DFT results

compound	space group	method	result
MnSbO$_4$	Cmmm	r2SCAN+rVV10	max. atomic moment 3.27 μB; net magnetization 0.00 T; ferromagnetic stabilization energy relative to the lowest competing magnetic order -66 meV per magnetic atom
CmHfTa$_3$C$_5$	R3m	r²SCAN	max. atomic moment 6.32 μB; net magnetization 0.00 T; absolute spin polarisation at the Fermi level 0.0 %; ferromagnetic stabilization energy relative to the lowest competing magnetic order -12 meV per magnetic atom